Calculated properties

When randomly distributed substitutional Cl on N sites in molybdenum nitride Mo2N (I41/amd, no. 141) (12.0 defects per 100 lattice sites, i.e. 36% of the N sublattice) is calculated with DFT-PBEsol (remark: the perfect host distorts too; even the perfect host changes shape in PBEsol, so it may not keep this structure; the lattice partly rebuilt itself on relaxing; a cell changed shape, which a film might not allow; not fully relaxed), the shortest distance from Cl to the nearest Cl is 2.59 Å, the shortest distance from Cl to the nearest N is 2.51 Å, the shortest distance from Cl to the nearest Mo is 2.25 Å, the shortest distance from N to the nearest N is 2.63 Å, the shortest distance from N to the nearest Mo is 1.96 Å and the shortest distance from Mo to the nearest Mo is 2.26 Å.